Calculated properties

Compound, Space group, Case, Functional, Remark, Result
Hf5Al2C3, R-3m, (01-12) surface, DFT (r2SCAN), -, γ_surf 2.02 J/m²
Ti4SmN6, "Cmcm, no. 63", -, r2SCAN+DMFT at 600 K with no U on the anions, 4f levels left out, DMFT optical spectral weight below 0.5 eV relative to band theory 95 %; visible light transmittance of a 10 nm film (DMFT) 63.4 %; solar absorptance α_s of the smooth metallic surface (DMFT) 67 %; DMFT-calculated linear absorption coefficient for 633 nm light 8.2 per μm; DMFT reflectance at 633 nm 25 %; PM-phase bandgap E_g in the DMFT calculation of optical spectra 0.0 eV
MgTlCs2Br6, "Fm-3m, no. 225", -, r2SCAN+rVV10, -, mean atomic volume 34.2 A^3/atom
BiSr6O8, "Fm-3m, no. 225", -, "r2SCAN, from the optical spectrum", -, ħω_p (Drude) 1.23 eV
rock-salt hafnium nitride, -, -, "phonons alone in PBEsol, at 300 K", -, electron MFP at 300 K 6.1 nm
baryte (barium sulfate), -, (101) surface, r2SCAN+rVV10, -, γ_surf 0.67 J/m²
MoCu3La4O12, "P21/m, no. 11", -, r2SCAN+U, -, calculated density 5.75 g/cc; energy above the convex hull of competing phases 16 meV atom⁻¹
NbCu2LaBa2O8, "I4/mcm, no. 140", -, PBE0, -, net spin moment 0.00 μ_B/atom